Calculated properties

Mg2HfVO6 in P1; r2SCAN+U shifted to the HSE06 gap; static index of refraction (electronic only): 2.03; electronic part of the relative permittivity (εel): 4.12; RI at 589 nm: 2.09; long-wavelength birefringence: 0.078; 589 nm birefringence: 0.081; Abbe no.: 20
Y-Cu-Ga compound Y2CuGa3 in Pmm2; r2SCAN; Y 4d PDOS at EF (states/eV/Y atom): 0.89; Cu 3d PDOS at EF (states/eV/Cu atom): 0.13; Ga 4s PDOS at EF (states/eV/Ga atom): 0.015; Ga 4p PDOS at EF (states/eV/Ga atom): 0.30